First-principles data

At the rev-vdW-DF2 level, the surface reaction PF2_ads → PF_ads + F_ads on RhAl(110), Al/Rh termination (remark: the saddle has no imaginary mode on a rigid slab) shows a r(F···P) of the scissile bond in the transition structure of 2.68 Å, a net Bader charge on the adsorbate in the activated complex of -1.02 e and a ΔZPE‡ (forward) of -0.04 eV.
According to rev-vdW-DF2, PF* dissociation to F* and P* on the Si-terminated Mo3Si(110) surface has a r(F···P) of the scissile bond in the transition structure of 2.10 Å, a modulus of the imaginary harmonic frequency of the transition structure on a rigid slab of 96 cm^-1, a net Bader charge on the adsorbate in the activated complex of -1.04 e and a ΔZPE‡ (forward) of -0.01 eV.
At the rev-vdW-DF2 level, the reaction PF2* → PF* + F* on Si-terminated NiSi2(111) shows a r(F···P) of the scissile bond in the transition structure of 1.89 Å, a modulus of the imaginary harmonic frequency of the transition structure on a rigid slab of 225 cm^-1, a net Bader charge on the adsorbate in the activated complex of -0.69 e and a ΔZPE‡ (forward) of -0.03 eV.